First-principles data

compound; space group; system; functional; nearest-neighbour Cu–N distance, charge state +1 [Å]; copper displacement from the lattice site in the +1 charge state [Å]; nearest-neighbour Cu–N distance, charge state -1 [Å]; copper displacement from the lattice site in the -1 charge state [Å]; nearest-neighbour Cu–N distance, charge state -2 [Å]; copper displacement from the lattice site in the -2 charge state [Å]
Si2CN4; Aea2; copper at the carbon position (CuC); DD-RSH-CAM; 1.83; 1.44; 1.74; 0.69; 1.71; 0.66